formula; case; functional; remark; harmonic wavenumber [cm-1]
otherwise H-covered Si(110); gain peak (mostly the Si-H stretch of SiH bonded to Ge) in the infrared difference spectrum (after less before, reacting groups only, field normal to the surface, 20 cm-1 line width) of the step SiH2Cl* → SiH* + HCl(g) (at two bonded surface atoms (Ge-SiH2Cl and Ge-H)), 1.3 nm² cell; r2SCAN+rVV10; the product may have lower forms; 2021
α-cristobalite SiO2(101) with 4.9 single silanols per nm²; "band of the rock of NH2 bonded to Hf and N (mixed with the twist of NH2 bonded to Hf and N; one mode per cell) at the reacting site after the step O-HfCl3* + N2H4 → O-HfCl2(NHNH2)* + HCl (earlier: HfCl4 binds at O-H and loses Cl as HCl), 1.6 nm² cell"; DFT (PBEsol); "such values missed their lab check in r2SCAN+rVV10; the product may have lower forms"; 576